According to r2SCAN meta-GGA, a thin (100)-oriented layer of La2Rh2Pd (about 9 Å thick (on the ordered crystal's own axes), with Lu for the outermost La) has a density of states N(E) averaged over approximately EF ± 0.2 eV of 0.711 states/eV per atom.
At the DFT (PBEsol) level, the tetragonal SrAg2Bi2 (100) surface in P4/nmm (9.5 Å film) shows a density of states N(E) averaged over approximately EF ± 0.2 eV of 0.389 states/eV per atom.
At the r2SCAN+SOC level, the tetragonal V5Mo4Rh (101) surface in P4/mmm (5.9 Å film) shows a density of states N(E) averaged over approximately EF ± 0.2 eV of 0.903 states/eV per atom.
At the DFT (PBEsol) level, the orthorhombic AuCu3In (001) surface in Imma (12.7 Å film) shows a density of states N(E) averaged over approximately EF ± 0.2 eV of 0.286 states/eV per atom.
At the DFT (PBEsol) level, orthorhombic TaNb2Mo3 in Cmm2 shows a density of states N(E) averaged over approximately EF ± 0.2 eV of 0.661 states/eV per atom, an isotropic shear modulus μ (Hill approximation) of 80.09 GPa, an E_VRH of 215.5 GPa, a polycrystalline Poisson's ratio ν (Hill average) of 0.345, a polycrystalline longitudinal sound velocity of 5.531 km s⁻¹ and a transverse acoustic velocity vT in polycrystalline form of 2.687 km s⁻¹.
At the TASK level, the orthorhombic ScPdCu (100) surface in Cmcm (8.5 Å film) shows a density of states N(E) averaged over approximately EF ± 0.2 eV of 0.538 states/eV per atom.
At the r2SCAN+D3(BJ) level, the monoclinic MgIn2 (001) surface in C2/c (13.7 Å film) shows a density of states N(E) averaged over approximately EF ± 0.2 eV of 0.407 states/eV per atom.
According to DFT (PBEsol), rhombohedral MoPd4 in R-3m has a density of states N(E) averaged over approximately EF ± 0.2 eV of 1.185 states/eV per atom.
According to rev-vdW-DF2, a thin (110)-oriented layer of ScZr4N5 (about 10 Å thick ({210} on the underlying cubic axes), with P for the outermost N) has a density of states N(E) averaged over approximately EF ± 0.2 eV of 0.359 states/eV per atom.
According to rVV10, a 2D form of monoclinic Hf2SnSe5Te in Cm (1 layer) has a density of states N(E) averaged over approximately EF ± 0.2 eV of 0.261 states/eV per atom.
According to HSE06 hybrid DFT, a (11-20) film of Ta2VC2 (about 9 Å thick (on the ordered crystal's own axes)) has a density of states N(E) averaged over approximately EF ± 0.2 eV of 0.450 states/eV per atom.
At the HISS+SOC level, the tetragonal TaRu3Al2 (110) surface in P4/mmm (8.7 Å film) (remark: doubtful) shows a density of states N(E) averaged over approximately EF ± 0.2 eV of 0.386 states/eV per atom.